Simulation summary

| Crystal | Space group | Case | Functional | net spin moment [μB per atom] |
|---|---|---|---|---|
| SbVSe4 | P2/m | sheet, 2 layers | optB86b-vdW | 0.00 |